formula  space group  system  theory  theoretical bandgap [eV]
ordered Sn0.5Si0.5O2  No. 4  uniaxial [001] strain of -1.5%  HSE06@PBE  4.95
Hf2ZrNbO8  No. 115  (001) biaxial strain, ε = +2.4%  LDA  0.00